With B3LYP-D4/C-PCM with no outer waters, we obtain for the TiO(C9H6NO)(OH)3²⁻ ion in water solution (distorted octahedral, singlet, ligand bound by 1 phenolic O and 1 ring N; ligand, in any protonation state: 8-hydroxyquinolinate) a bond length from Ti to the ligand's phenolic O of 2.276 Å, a bond length from Ti to the ligand's ring N of 2.312 Å, a bond length from Ti to oxo of 1.701 Å, a shortest bond length from Ti to hydroxide of 1.976 Å and a longest bond length from Ti to hydroxide of 1.986 Å.